DFT results

1. CoPS in Pmn2_1: r2SCAN average volume per atom 13.5 Å3/atom
2. Tl2O2ClI in Pmm2, +1.2% (001) biaxial strain: rVV10 average volume per atom 24.5 Å3/atom